Compound, Case, Method, Remark, Shortest Mg-Si distance from the solute [Å], Shortest Mg-Ti distance from the solute [Å], Shortest Mg-Mo distance from the solute [Å], Bader charge of the magnesium solute [e], Hirshfeld magnetic moment of the Mg solute [μ_B], Site volume of the Mg solute from Voronoi tessellation [Å3]
Mg-for-Mo substitution at the CSL interface of tetragonal MoSi2(110) and TiN(111) (Ti-terminated), "preferred site, area per solute 0.71 nm², surface cell ratio 4:9, relative rotation 0.1°, residual TiN strain 0.9% / 0.6%", r2SCAN, "an idealized interface, with no sites tried inside the TiN", 2.53, 2.65, 3.05, 1.55, 0.00, 15.3